According to RPBE//r2SCAN+rVV10, the removal of one surface atom as AlF3(g) on AlN(10-10), starting from the clean surface, with 1.1 N per nm² each exchanged for 3 F (0.93 nm² cell) (remark: not checked against measurements; an upper bound) has an energy of removal at the most favourable site found, using surface ligands where any are needed of 6.69 eV.